Calculated properties

rev-vdW-DF2 run on pristine Ir(111), ordered monolayer of the alcohol C4H10O (R-OH → RO* + ½ H2, R = butyl), 4.49 × 10¹⁴ molecules/cm², 2 per cell (remark: not checked against measurements; a thicker slab probably binds a little more strongly) finished: energy of reaction per attached molecule starting from the unfunctionalised substrate and the gas (negative if downhill) = -0.29 eV, monolayer formation energy per unit area from the uncoated surface and the gas (negative if favourable) = -1.3 eV/nm²
r2SCAN with semicore states run on a-Ga-Zn-O (cation ratio Ga:Zn = 1:2), Ga atom (bonded to 6 O at 1.90 to 2.30 Å), non-defective cell, melt-quench realization 5 (remark: such values missed their lab check; a learned potential made the glass) finished: ⁷¹Ga C_Q = -17.9 MHz
RPBE run on C diffusing along the Cu(111)/TiN(111) CSL interface (Ti termination), 4:3 coincidence cell, rotation angle 30°, TiN strained by -2.4% and -2.4% (remark: the same calculation in r2SCAN missed its lab check; an idealized interface) finished: activation energy for diffusion along [-101] (including any defect formation energy) = 0.84 eV, activation energy for diffusion along [1-21] (including any defect formation energy) = 0.84 eV, activation energy in the easiest direction minus the bulk value = -0.22 eV, Q_gb − Q_v + E_seg (minimum over directions, E_seg < 0 for segregation) = -2.40 eV
HSE06 run on 4H-CSi (space group P63mc), (Sc(Si)–As(Si)) defect complex, lowest formation energy configuration for each q (remark: not checked against measurements) finished: (+/0) CTL above the VBM = 0.24 eV, pressure derivative of the (+1/0) level position above the valence-band maximum = 4 meV/GPa, pressure coefficient of the energy separation from the (+1/0) level up to the CBM = -2 meV/GPa
TASK run on interstitial H near the interface of SiO2 on Si(111), 0.8 Å into the Si from interface 1, bonded to 2 Si at charge +1, bonded to 1 Si at charge -1 (remark: one site in one model; a metastable level in HSE06; the same calculation in HSE06 missed its lab check) finished: (+1/0) charge transition level above the Si VBM = 0.85 eV
r2SCAN run on AlN (11-22) surface (space group P63mc), wurtzite structure, 18.4 Å slab, relaxed in the 1×1 cell, a corrugated cut whose sides interlock by 0.31 Å, with Al outermost on one side and N on the other, on the side cut with Al outermost, for the N atom 1.26 Å below the outermost atom (remark: may depend on the slab's thickness) finished: out-of-plane displacement Δz from the bulk site (positive outward) = 0.04 Å, lateral atomic relaxation from the bulk-truncated position = 0.17 Å, Bader effective charge Q = -2.40 e, shortest N-Al interatomic distance = 1.904 Å, atomic moment μ_at = 0.03 Bohr magnetons
LDA run on a 6-layer stack of MoS2 in AbA BcB AbA BcB CaC BcB stacking, sites lettered from the bottom, anions in capitals (remark: not checked against measurements) finished: change in average atomic-site electrostatic potential from layer 1 to layer 2 (numbered from the bottom up) = -66.7 mV, change in average atomic-site electrostatic potential from layer 2 to layer 3 (numbered from the bottom up) = 78.3 mV, change in average atomic-site electrostatic potential from layer 3 to layer 4 (numbered from the bottom up) = -80.8 mV, change in average atomic-site electrostatic potential from layer 4 to layer 5 (numbered from the bottom up) = -79.8 mV, change in average atomic-site electrostatic potential from layer 5 to layer 6 (numbered from the bottom up) = 66.6 mV
r2SCAN on r2SCAN+rVV10 geometries run on bare TiN(100), Zn atom (bonded to 2 C, and to N of the surface) of intact adsorbed ZnMe2, coverage 0.86 per nm² finished: Bader charge on Zn in the ground state = 0.78 e, Bader charge on core-ionised Zn, counting the hole's positive charge = 1.06 e, extra electrons in the adsorbate's Bader volumes with the core hole relative to the ground state (overestimate of charge transfer) = 0.66